transition-state theory with Eckart tunneling on ωB97M-V//ωB97X-D3(BJ) predicts that the gas-phase oxidative addition Mo(CH2CHCH2)Cp(CO) + SiH2Cl2 → MoH(CH2CHCH2)(SiHCl2)Cp(CO) (remark: this method missed its lab check on rates; may be far slower at low pressure) has a log10 per-collision reaction probability (HPL, 100 °C) of -7.4, a log10 per-collision reaction probability (HPL, 200 °C) of -7.2, a log10 per-collision reaction probability (HPL, 300 °C) of -7.0 and a log10 per-collision reaction probability (HPL, 400 °C) of -6.9. transition-state theory on optB88-vdW//r2SCAN+rVV10 gives the reaction [C4H10O3P]* + Ru(PhEt)(Et-chd) → [C4H10O3P]Ru(PhEt)* + Et-chd (Ru(PhEt)(Et-chd) = (1-ethyl-1,4-cyclohexadiene)(ethylbenzene)ruthenium) at a full inhibitor layer of butylphosphonic acid (bound by BuPO3H2 + OH* → PC4H10O3* + H2O; 3.4 per nm²) on amorphous SiO2 with 4.1 OH per nm² (1.45 nm² cell, gas at 10 Pa) (remark: not checked against measurements; no saddle was found; one patch of a glass that a learned potential made; the products lie above the transition state; the slab has a lower form; with estimated vibrations) a log10 of the reactive uptake coefficient at 250 °C of -24.7. transition-state theory on r2SCAN+rVV10 predicts that the reaction Mo(C6H6)2 → C12H11Mo* + H* (by C-H scission) at a full inhibitor layer of bis(dimethylamino)dimethylsilane (bound by SiMe2(NMe2)2 → SiC6H17N2* + ½ H2; 2.0 per nm²) on Mo (110), bare (A = 1.54 nm², P = 10 Pa) (remark: not checked against measurements; a structure isn't fully relaxed; an unconfirmed saddle; the inhibitors move aside, over an unknown barrier; with estimated vibrations) has a log10 of the reactive uptake coefficient at 250 °C of -14.1. transition-state theory with Eckart tunneling on ωB97M-V//ωB97X-D3(BJ) gives the gas-phase silylation Pt(MeCp)(CH3)3 + SiH4 → Pt(SiH3)(CH3)3 + MeCpH (MeCpH: 1-methylcyclopentadiene) (remark: not checked against measurements) a log10 per-collision reaction probability (HPL, 100 °C) of -25.5, a log10 per-collision reaction probability (HPL, 200 °C) of -21.1, a log10 per-collision reaction probability (HPL, 300 °C) of -18.3 and a log10 per-collision reaction probability (HPL, 400 °C) of -16.2. transition-state theory with Eckart tunneling on ωB97M-V//ωB97X-D3(BJ) predicts that the gas-phase protolysis SiH3N(CH3)2 + HCl → SiH2ClN(CH3)2 + H2 (remark: this method missed its lab check on rates) has a log10 per-collision reaction probability (HPL, 100 °C) of -20.2, a log10 per-collision reaction probability (HPL, 200 °C) of -16.9, a log10 per-collision reaction probability (HPL, 300 °C) of -14.6 and a log10 per-collision reaction probability (HPL, 400 °C) of -13.1. transition-state theory on r2SCAN+rVV10 gives the reaction HfCl4 → HfCl2* + Cl* + Cl* (in which further bonds part too) on Ta (110), bare (A = 1.23 nm², P = 10 Pa) (remark: this method missed its lab check on sticking probabilities; a higher saddle may lie on the way) a log10 of the reactive uptake coefficient at 250 °C of 0.0. transition-state theory on optB88-vdW//r2SCAN+rVV10 predicts that the reaction Ru(tmm)(CO)3 → Ru(tmm)(CO)2* + CO* (Ru(tmm)(CO)3 = tricarbonyl(trimethylenemethane)ruthenium) at a full inhibitor layer of aniline (bound by aniline → C6H6N* + ½ H2; 2.0 per nm²), less one molecule per cell, on Co (0001), bare (A = 1.47 nm², P = 10 Pa) (remark: not checked against measurements; from a constrained structure, not a true saddle; with estimated vibrations) has a log10 of the reactive uptake coefficient at 250 °C of 0.0. transition-state theory with Eckart tunneling on ωB97M-V//ωB97X-D3(BJ) predicts that the gas-phase oxidative addition WCp2 + HCl → WHCp2Cl (remark: this method missed its lab check on rates; needs a change of spin, so may be far slower; overstated, as the saddle lies below the reactants; may be far slower at low pressure; strong spin-orbit coupling is left out) has a log10 of the per-collision reaction probability at 100 °C for the triplet pathway in the high-pressure limit of -2.9, a log10 of the per-collision reaction probability at 200 °C for the triplet pathway in the high-pressure limit of -3.1, a log10 of the per-collision reaction probability at 300 °C for the triplet pathway in the high-pressure limit of -3.3 and a log10 of the per-collision reaction probability at 400 °C for the triplet pathway in the high-pressure limit of -3.3. transition-state theory on optB88-vdW//r2SCAN+rVV10 gives the reaction MoOCl4 → MoOCl3* + Cl* at a full inhibitor layer of butylphosphonic acid (bound by BuPO3H2 → PC4H10O3* + ½ H2; 5.6 per nm²) on bare TiN(100) surface (A = 1.78 nm², P = 10 Pa) (remark: not checked against measurements; a surface atom is drawn up, over an unknown barrier; each molecule is taken to wait as the bound ion; from a constrained structure, not a true saddle; its electronic state is in doubt; with estimated vibrations) a log10 of the reactive uptake coefficient at 400 °C of -42.6. transition-state theory on rev-vdW-DF2//r2SCAN+rVV10 gives the reaction SiH2I2 → SiH2I* + I* on Cu (111), bare (A = 0.88 nm², P = 10 Pa) (remark: this method missed its lab check on sticking probabilities; an upper limit; no saddle was found) a log10 of the reactive uptake coefficient at 250 °C of 0.0. transition-state theory on r2SCAN+rVV10 gives the reaction MoO2Br2 → MoO2Br* + Br* on bare Ru(0001) (1.01 nm² cell, gas at 10 Pa) (remark: this method missed its lab check on sticking probabilities; an upper limit; no saddle was found) a log10 of the reactive uptake coefficient at 250 °C of 0.0. transition-state theory with Eckart tunneling on ωB97M-V//ωB97X-D3(BJ) predicts that the abstraction reaction SiBr4 + SiCl3 → SiBr3 + SiBrCl3 in the gas phase has a log10 per-collision reaction probability (HPL, 100 °C) of -9.6, a log10 per-collision reaction probability (HPL, 200 °C) of -8.7, a log10 per-collision reaction probability (HPL, 300 °C) of -8.0 and a log10 per-collision reaction probability (HPL, 400 °C) of -7.6. transition-state theory with Eckart tunneling on ωB97M-V//ωB97X-D3(BJ) gives the gas-phase reaction Si(OCH3)3(CH2CH2CH3) + cyclo[OSiH2OSiH2OSiH2] → Si(OCH3)2(CH2CH2CH3)(OSiH2OSiH2OSiH2OCH3) (second reactant: a molecular model of a siloxane ring of three Si; surface modeled: silica) (remark: not checked against measurements; a lower saddle may exist) a log10 per-collision reaction probability (HPL, 100 °C) of -13.2, a log10 per-collision reaction probability (HPL, 200 °C) of -12.0, a log10 per-collision reaction probability (HPL, 300 °C) of -11.2 and a log10 per-collision reaction probability (HPL, 400 °C) of -10.6. transition-state theory with Eckart tunneling on ωB97M-V//ωB97X-D3(BJ) gives the abstraction reaction WO2Cl2 + CH3 → WO2Cl + CH3Cl in the gas phase (remark: not checked against measurements; strong spin-orbit coupling is left out) a log10 per-collision reaction probability (HPL, 100 °C) of -13.0, a log10 per-collision reaction probability (HPL, 200 °C) of -11.0, a log10 per-collision reaction probability (HPL, 300 °C) of -9.7 and a log10 per-collision reaction probability (HPL, 400 °C) of -8.8. transition-state theory on r2SCAN+rVV10 predicts that the reaction N-H* + MoCl5 → N-MoCl4* + HCl on a-Si3N4 with 4.3 NH2/nm² and 4.3 NH/nm² (A = 1.16 nm², P = 10 Pa) (remark: this method missed its lab check on sticking probabilities; its edge-sharing tetrahedra may be unusually reactive; one patch of a glass that a learned potential made; the slab has a lower form) has a log10 of the reactive uptake coefficient at 250 °C of 0.0. transition-state theory with Eckart tunneling on ωB97M-V//ωB97X-D3(BJ) predicts that the vapor-phase oxidative addition (OA) step Ru(CO)3 + NH3 → RuH(NH2)(CO)3 (remark: this method missed its lab check on rates; overstated, as the saddle lies below the reactants; may be far slower at low pressure) has a log10 per-collision reaction probability (HPL, 100 °C) of -1.5, a log10 per-collision reaction probability (HPL, 200 °C) of -2.2, a log10 per-collision reaction probability (HPL, 300 °C) of -2.7 and a log10 per-collision reaction probability (HPL, 400 °C) of -2.9. transition-state theory with Eckart tunneling on ωB97M-V//ωB97X-D3(BJ) predicts that the gas-phase ligand exchange Ru(dmpd)2 + Al(CH3)3 → Ru(dmpd)(CH3) + Al(dmpd)(CH3)2 (dmpd: 2,4-dimethylpentadienyl) (remark: not checked against measurements; in ωB97M-V at 300 °C it's limited by the products' separation, so only an upper bound) has a log10 per-collision reaction probability (HPL, 100 °C) of -27.5, a log10 per-collision reaction probability (HPL, 200 °C) of -21.1, a log10 per-collision reaction probability (HPL, 300 °C) of -16.9 and a log10 per-collision reaction probability (HPL, 400 °C) of -14.0. transition-state theory on rev-vdW-DF2//r2SCAN+rVV10 predicts that the reaction BuSH → SBu* + H* (by S-H scission; BuSH = butanethiol) on W (110), bare (A = 1.13 nm², P = 10 Pa) (remark: this method missed its lab check on sticking probabilities; an upper limit; no saddle was found) has a log10 of the reactive uptake coefficient at 250 °C of 0.0. transition-state theory with Eckart tunneling on ωB97M-V//ωB97X-D3(BJ) predicts that the gas-phase silylation reaction Ti(CH3)Cl3 + Si2H6 → Ti(SiH3)Cl3 + SiH3CH3 (remark: not checked against measurements; a lower saddle may exist) has a log10 per-collision reaction probability (HPL, 100 °C) of -28.0, a log10 per-collision reaction probability (HPL, 200 °C) of -23.4, a log10 per-collision reaction probability (HPL, 300 °C) of -20.4 and a log10 per-collision reaction probability (HPL, 400 °C) of -18.3. transition-state theory on optB88-vdW//r2SCAN+rVV10 gives the reaction [C2H5O]* + HfCl4 → Cl* + [C2H5O]HfCl3 at a full inhibitor layer of ethanol (bound by EtOH + OH* → C2H5O* + H2O; 4.1 per nm²) on a-TiO2 slab with 4.1 surface OH per nm² (A = 1.46 nm², P = 10 Pa) (remark: not checked against measurements; a higher saddle may lie on the way; no saddle was found; one patch of a glass that a learned potential made; the products lie above the transition state; with estimated vibrations) a log10 of the reactive uptake coefficient at 250 °C of 0.0. transition-state theory on r2SCAN+rVV10 gives the reaction [C4H9S]* + Ru(EtCp)2 → EtCp* + [C4H9S]Ru(EtCp) (Ru(EtCp)2 = bis(ethylcyclopentadienyl)ruthenium) at a full inhibitor layer of butanethiol (bound by BuSH + OH* → C4H9S* + H2O; 3.0 per nm²) on hydroxylated monoclinic ZrO2(-111), with 4.5 bridging OH per nm² (1.33 nm² cell, gas at 10 Pa) (remark: not checked against measurements; no saddle was found; the products lie above the transition state; with estimated vibrations) a log10 of the reactive uptake coefficient at 250 °C of -29.4. transition-state theory with Eckart tunneling on ωB97M-V//ωB97X-D3(BJ) gives the gas-phase silylation Ga(C2H5)3 + Si2H6 → Ga(C2H5)2(SiH3) + SiH3CH2CH3 (remark: not checked against measurements) a log10 per-collision reaction probability (HPL, 100 °C) of -24.4, a log10 per-collision reaction probability (HPL, 200 °C) of -20.5, a log10 per-collision reaction probability (HPL, 300 °C) of -17.9 and a log10 per-collision reaction probability (HPL, 400 °C) of -16.1. transition-state theory with Eckart tunneling on ωB97M-V//ωB97X-D3(BJ) gives the gas-phase reaction SiCl3(CH2CH2CH3) + SiF(OH)(OSiH3)2 → SiCl2(CH2CH2CH3)(OSiF(OSiH3)2) + HCl (second reactant: a molecular model of a silanol beside a fluoride; surface modeled: silica) (remark: not checked against measurements; part of the path wasn't followed, so the barrier may be higher) a log10 per-collision reaction probability (HPL, 100 °C) of -16.7, a log10 per-collision reaction probability (HPL, 200 °C) of -15.0, a log10 per-collision reaction probability (HPL, 300 °C) of -13.8 and a log10 per-collision reaction probability (HPL, 400 °C) of -12.9. transition-state theory with Eckart tunneling on ωB97M-V//ωB97X-D3(BJ) predicts that the gas-phase oxidative addition MoCp2 + SiH2Cl2 → Mo(SiH2Cl)Cp2Cl (remark: this method missed its lab check on rates; needs a change of spin, so may be far slower; overstated, as the saddle lies below the reactants; may be far slower at low pressure) has a log10 of the per-collision reaction probability at 100 °C for the triplet pathway in the high-pressure limit of -6.2, a log10 of the per-collision reaction probability at 200 °C for the triplet pathway in the high-pressure limit of -6.1, a log10 of the per-collision reaction probability at 300 °C for the triplet pathway in the high-pressure limit of -6.0 and a log10 of the per-collision reaction probability at 400 °C for the triplet pathway in the high-pressure limit of -5.9. transition-state theory on rev-vdW-DF2//r2SCAN+rVV10 predicts that the reaction OH* + CF3COOH → O2CCF3* + H2O on a-HfO2 slab with 6.7 surface OH per nm² (A = 1.19 nm², P = 10 Pa) (remark: this method missed its lab check on sticking probabilities; an upper limit; no saddle was found; one patch of a glass that a learned potential made; with estimated vibrations) has a log10 of the reactive uptake coefficient at 250 °C of 0.0. transition-state theory with Eckart tunneling on ωB97M-V//ωB97X-D3(BJ) gives the gas-phase reaction HfCpCl3 + HOSiH2OSiH2OH → Hf(OSiH2OSiH2OH)CpCl2 + HCl (path: proton relay through the neighboring OH; second reactant: a molecular model of a pair of neighbouring silanols; surface modeled: silica) (remark: not checked against measurements; the direct proton transfer may be lower) a log10 per-collision reaction probability (HPL, 100 °C) of -8.3, a log10 per-collision reaction probability (HPL, 200 °C) of -8.3, a log10 per-collision reaction probability (HPL, 300 °C) of -8.3 and a log10 per-collision reaction probability (HPL, 400 °C) of -8.2. transition-state theory with Eckart tunneling on ωB97M-V//ωB97X-D3(BJ) predicts that HfF4 + Si2H6 → HfHF3 + SiH3SiH2F (gas-phase ligand exchange) (remark: not checked against measurements) has a log10 per-collision reaction probability (HPL, 100 °C) of -17.1, a log10 per-collision reaction probability (HPL, 200 °C) of -14.5, a log10 per-collision reaction probability (HPL, 300 °C) of -12.8 and a log10 per-collision reaction probability (HPL, 400 °C) of -11.6. transition-state theory with Eckart tunneling on ωB97M-V//ωB97X-D3(BJ) gives the gas-phase silylation reaction SiBr4 + Si2H6 → SiH3SiBr3 + SiH3Br (remark: not checked against measurements) a log10 per-collision reaction probability (HPL, 100 °C) of -40.7, a log10 per-collision reaction probability (HPL, 200 °C) of -33.1, a log10 per-collision reaction probability (HPL, 300 °C) of -28.1 and a log10 per-collision reaction probability (HPL, 400 °C) of -24.6. transition-state theory with Eckart tunneling on ωB97M-V//ωB97X-D3(BJ) gives the gas-phase abstraction Ru(C2H5)Cp(CO)2 + NH2 → Ru(CH3CH)Cp(CO)2 + NH3 (remark: not checked against measurements) a log10 per-collision reaction probability (HPL, 100 °C) of -5.3, a log10 per-collision reaction probability (HPL, 200 °C) of -5.1, a log10 per-collision reaction probability (HPL, 300 °C) of -5.0 and a log10 per-collision reaction probability (HPL, 400 °C) of -4.8. transition-state theory with Eckart tunneling on ωB97M-V//ωB97X-D3(BJ) gives the gas-phase ligand exchange Ru(C2H5)Cp(CO)2 + AlCl3 → Ru(C2H5)Cl(CO)2 + AlCpCl2 (remark: not checked against measurements; in ωB97M-V at 300 °C it's limited by the products' separation, so only an upper bound) a log10 per-collision reaction probability (HPL, 100 °C) of -20.1, a log10 per-collision reaction probability (HPL, 200 °C) of -15.5, a log10 per-collision reaction probability (HPL, 300 °C) of -12.5 and a log10 per-collision reaction probability (HPL, 400 °C) of -10.4. transition-state theory with Eckart tunneling on ωB97M-V//ωB97X-D3(BJ) predicts that the gas-phase reaction Zr(N(CH3)2)4 + Si(NH2)4 → Zr(NHSi(NH2)3)(N(CH3)2)3 + HN(CH3)2 (second reactant: a molecular model of an amino group; surface modeled: silicon nitride) (remark: not checked against measurements; another of the model's groups binds in the highest saddle, which may lie too low; overstated, as the saddle lies below the reactants) has a log10 per-collision reaction probability (HPL, 100 °C) of -4.1, a log10 per-collision reaction probability (HPL, 200 °C) of -4.7, a log10 per-collision reaction probability (HPL, 300 °C) of -5.1 and a log10 per-collision reaction probability (HPL, 400 °C) of -5.3. transition-state theory with Eckart tunneling on ωB97M-V//ωB97X-D3(BJ) predicts that the gas-phase reaction CoCp(CO) + HOSiH2OSiH2OH → CoH(OSiH2OSiH2OH)Cp(CO) (second reactant: a molecular model of a pair of neighbouring silanols; surface modeled: silica) (remark: not checked against measurements; a proton relay through the neighboring OH wasn't searched, and can be far lower; needs a change of spin, so may be far slower) has a log10 of the fraction of collisions leading to reaction at 100 °C (singlet path, high-pressure limit) of -19.1, a log10 of the fraction of collisions leading to reaction at 200 °C (singlet path, high-pressure limit) of -16.8, a log10 of the fraction of collisions leading to reaction at 300 °C (singlet path, high-pressure limit) of -15.3 and a log10 of the fraction of collisions leading to reaction at 400 °C (singlet path, high-pressure limit) of -14.2.